GdAgOS [P4/nmm] / HSE06 / electron effective mass m*: 0.30 m₀